Computed values

1. free-standing (100)-cut slab of CaF₂-type CeO2 (Fm-3m) containing 6 cation planes, with 1 × (O replaced by 2 Cl) on each face per 29 Å² cell: r2SCAN+rVV10 (remark: not checked against measurements) mean bond length of Cl bound to 2 cations (at the surface) 2.74 Å, mean Bader charge of Cl bound to 2 cations (at the surface) -0.59 e, mean bond length of O bound to 2 cations (at the surface) 2.04 Å, mean Bader charge of O bound to 2 cations (at the surface) -0.97 e, mean bond length of O bound to 4 cations (at the surface) 2.39 Å, mean Bader charge of O bound to 4 cations (at the surface) -1.22 e